Within r2SCAN, Y4Zr4Bi3Sb (Amm2) is found to have a formation energy per atom of -0.76 eV per atom.
A neutral Al-on-P antisite in NiAs-type AlP (P63/mmc) (72-atom cell) was studied in HSE12s, where its density of states within about 0.4 eV of the Fermi energy equals 0.104 states/eV per atom.
Within r2SCAN, a (101) film of ZrRh5Al4 (about 9 Å thick (on the ordered crystal's own axes), with Ga for the outermost Al) is found to have a density of states within about 0.2 eV of the Fermi energy of 0.405 states/eV per atom.
NbRh (Pmma) was studied in r2SCAN+rVV10, where its density of states within about 0.4 eV of the Fermi energy equals 0.927 states/eV per atom.
Within TM, Y3MnAl3Si2 (P-62m) (remark: not the ground state) is found to have a magnetization M of 0.23 μ_B/atom.
Within PBEsol, Ti2V3Al (Amm2) is found to have a bulk modulus of 145 GPa.
Within PET-OMAD-S (machine-learned potential), Sr5V4O15 (P-3m1) is found to have a cell volume per atom of 11.6 Å3/atom.
Within MACE-MPA-0 (machine-learned potential), Ti12Ir2CuNi (Fm-3) is found to have a formation energy per atom of -0.35 eV per atom.
Within PBEsol, a substitutional Pt impurity at the Ru site (Pt_{Ru}) (site 1 of 2) in 9R-BaRuO3 (R-3m) (1 in 6) is found to have a density of states within about 0.4 eV of the Fermi energy of 0.557 states/eV per atom.
The (1 1 0) face of BaSr2Zn (P4mm) (11.4 Å film) was studied in PBEsol, where its surface energy γ equals 0.45 J m-2.
Sc3Ru2NiSn3 (P-62m) was studied in r2SCAN, where its cell volume per atom equals 18.1 Å3/atom.
Within PET-OMat-S (machine-learned potential), the (1 0 0) face of MnPtCu2 (I4/mmm) (3.7 Å film) is found to have a surface energy γ of 1.68 J m-2.